DFT results

In the lab, MgGeP2 (sphalerite, F-43m) shows a band gap of 2.0 eV. Calculations on tetragonal MgGeP2 (P-4m2) with HSE06 yield a theoretical widest gap near the Fermi level of 1.066 eV and a theoretical gap between filled and empty levels of 1.066 eV.
Calculations on the (110) surface of Ba2SeTe (P4/mmm) (10.1 Å film) with r²SCAN yield a surface energy of 0.29 J/m2.
With r²SCAN, we obtain for a (11-20)-oriented film of NiCuAl3 (approx. thickness 8 Å, Co instead of the outermost Al) a theoretical band gap of 0.00 eV.
Calculations on the (110) surface of orthorhombic NaLi2AsO4 (Pmn2_1) (d_slab = 8.4 Å) with GGA-PBEsol yield a surface energy of 0.45 J/m2.
Calculations on orthorhombic V3Co5 (Cmmm) with BEEF-vdW yield a density of states within about 0.4 eV of the Fermi level of 1.144 states/eV per atom, a spin polarisation near the Fermi level of 2.82 % and a largest spin moment on one atom of 0.295 μB.
With HSE06, we obtain for the (100) surface of monoclinic RbKSb2S4 (C2) (d_slab = 15.2 Å) a theoretical band gap of 2.49 eV.
With GGA-PBEsol, we obtain for Al substituting for In in PdIn (Pm-3m) (1 in 16) a density of states within about 0.4 eV of the Fermi level of 0.344 states/eV per atom.
Calculations on a neutral In vacancy in AgInSeO5 (C2/c) (32-atom cell) with r²SCAN yield a mean outward shift of the defect site's first shell of neighbours of -0.001 Å and a largest shift of a host atom of 0.608 Å.
Calculations on neutral antisite Pt on the Ag sublattice (Pt_Ag) in tetragonal HfPt6Ag (P4/mmm) (pure-element reservoirs, 32-atom supercell) with r2SCAN+SOC (remark: doubtful: it includes the strain energy of another functional's geometry) yield a formation energy of 0.00 eV.
With r²SCAN, we obtain for a (010)-oriented film of Fe2C (approx. thickness 10 Å, Mn instead of the outermost Fe) a net magnetic moment of 1.40 μB/atom.
With AM05, we obtain for substitutional O on the N site (O_N) (next to 4 Hf and 2 W) in tetragonal HfW3N2 (P4mm) (site fraction 1/8) a density of states within about 0.4 eV of the Fermi level of 0.339 states/eV per atom.
Calculations on a neutral Al vacancy in KAlC2O6 (R-3) (40-atom cell) with N12 yield a net spin moment of the cell of 2.999 μB and a largest spin moment on one atom of 0.271 μB.
Calculations on S substituting for Te in Y8GeTe3Se3 (R-3m) (1 in 6) with r²SCAN yield a substitution energy of -1.27 eV.
With r²SCAN, we obtain for the (11-20) surface of InGaPSb (P3m1) (8.4 Å film) an ionization energy of 5.02 eV.
With PET-OMat-S (machine-learned potential), we obtain for orthorhombic Ni3Fe2Cu3 (Cmmm) an elastic Debye temperature of 402.8 K.
Calculations on monoclinic Y12SiGeTe6Se4 (C2/m) with r²SCAN yield a mean distance from Si to its 6 nearest neighbours of 2.783 Å and a mean distance from Ge to its 6 nearest neighbours of 2.822 Å.
Calculations on the (110) surface of orthorhombic Sr2Ni3 (Cmce) (d_slab = 6.7 Å) with r²SCAN yield a mean distance to the nearest neighbour of 2.533 Å, a distance between the film's outermost nuclei of 6.412 Å and a shortest distance between two atoms of 2.291 Å.
Calculations on a neutral Sn vacancy (next to 3 Ge and 1 Sn) in Sn2GeSi (P-6m2) (32-atom cell) with r2SCAN+rVV10 yield a density of states within about 0.4 eV of the Fermi level of 0.170 states/eV per atom.
Calculations on the (10-10) surface of Y2ZrRh3 (P-3m1) (4.1 Å film) with r²SCAN yield a density of states within about 0.2 eV of the Fermi level of 0.960 states/eV per atom.
With GGA-PBEsol, we obtain for substitutional Pb on the Ga site (Pb_Ga) (site 2 of 4) in trigonal In2Ga4P5As (P3m1) (site fraction 1/16) a substitution energy of 1.81 eV.
Calculations on a neutral Pt-on-Ni antisite in Sr2PtNiO6 (R-3) (40-atom cell) with PBE0 (remark: doubtful) yield a theoretical widest gap near the Fermi level of 1.128 eV and a theoretical gap between filled and empty levels of 1.128 eV.
With r²SCAN, we obtain for La4Zn4Al3In (Pm) a formation energy of -0.50 eV/atom.
Calculations on the (110) surface of cubic MgRhNiIn (F-43m) (d_slab = 6.6 Å) with LDA yield a density of states within about 0.2 eV of the Fermi level of 0.445 states/eV per atom.
Calculations on a 2D form of monoclinic Nb3WSe8 (Cm) (1L) with r2SCAN+D3(BJ) yield a density of states within about 0.2 eV of the Fermi level of 0.510 states/eV per atom.
Calculations on orthorhombic InAl4AsP4 (Imm2) with mTASK yield a hole mass (harmonic mean over directions) of 0.435 m_e.
With MS0, we obtain for substitutional Ca on the Sn site (Ca_Sn) (site 2 of 2) in rhombohedral SnS2 (R-3m) (site fraction 1/12) (remark: doubtful: the cell, or its vacuum, may be too small for this result) a largest spin moment on one atom of 0.378 μB.
With GGA-PBEsol, we obtain for substitutional Zn on the Al site (Zn_Al) in tetragonal Ag2AlGaTe4 (I-4) (site fraction 1/4) a substitution energy of 0.64 eV.
Calculations on rhombohedral Hf2Ti5N7 (R-3m) with LDA yield a density of states within about 0.4 eV of the Fermi level of 0.391 states/eV per atom.
With r²SCAN, we obtain for a neutral Sr vacancy (V_Sr) (site 2 of 3) in hexagonal Sr7Au3 (P6_3mc) (40 atoms per supercell) a density of states within about 0.4 eV of the Fermi level of 0.760 states/eV per atom.
With HSE06, we obtain for substitutional Si on the Ga site (Si_Ga) in hexagonal Mg2RhGa (P6_3/mmc) (site fraction 1/8) a density of states within about 0.4 eV of the Fermi level of 0.426 states/eV per atom.
Calculations on monoclinic In5Ga3Te2Se4S2 (Pm) with rev-vdW-DF2 yield a formation energy of -0.46 eV/atom.
Calculations on neutral antisite In on the La sublattice (In_La) in trigonal La3Rh2CuIn3 (P31m) (27 atoms per supercell) with GGA-PBEsol yield a density of states within about 0.4 eV of the Fermi level of 0.619 states/eV per atom.